Simulation summary

Q: What does r²SCAN on HSE06 geometries give for interstitial Mo in monoclinic HfO2 (space group P21/c) (charge +1, spin 1/2, about C1 symmetry, nucleus: O with 3 Hf at 2.12 to 2.21 Å and 1 Mo at 2.15 Å, 2.15 Å from the atom with the most spin)?
A: The ¹⁷O CQ is -2.44 MHz and the site spin magnetisation (Voronoi-cell integration) is 0.024 electrons.